DFT results

Crystal  Case  Method  Remark  Reactive adsorption energy from the gas (negative if exothermic) [eV]
atomic H adsorbed on Si(110), with one H on each top Si atom  coverage 0.80 per nm², reacted: H2 (with H from the surface, unbound)  HSE06-D3//r2SCAN+rVV10  not checked against measurements; other products may be lower  -1.15